[RPBE] diffusion of Ge along the fcc Al Σ5 (210)[001] symmetric tilt GB (remark: the same calculation in r2SCAN missed its lab check): activation energy including any defect formation (along [001]) = 0.49 eV, activation energy including any defect formation (along [1-20]) = 0.80 eV, activation energy in the easiest direction minus the bulk's = -0.65 eV, activation energy in the easiest direction minus the bulk's, plus the segregation energy = -0.94 eV
[GGA-PBEsol] diffusion of Cu along the fcc Au Σ5 (310)[001] symmetric tilt GB (remark: the same calculation in r2SCAN missed its lab check; may depend on the cell's width): activation energy including any defect formation (along [1-30]) = 1.11 eV, activation energy in the easiest direction minus the bulk's = -0.45 eV, activation energy in the easiest direction minus the bulk's, plus the segregation energy = -0.71 eV
[GGA-PBEsol] Ru self-diffusion (bulk) (remark: the same calculation in r2SCAN missed its lab check): activation energy including any defect formation = 5.57 eV
[r²SCAN] O migration in bulk Mo (remark: this method missed its lab check; the saddle lies below the minimum in this method, so it's no true barrier): activation energy including any defect formation = -0.02 eV
[r²SCAN] S diffusion along the Σ3 (111)[1-10] symmetric tilt grain boundary in fcc Cu (remark: this method missed its lab check): activation energy including any defect formation (along [1-10]) = 1.47 eV, activation energy including any defect formation (along [11-2]) = 1.47 eV, activation energy in the easiest direction minus the bulk's = 0.00 eV, activation energy in the easiest direction minus the bulk's, plus the segregation energy = -0.01 eV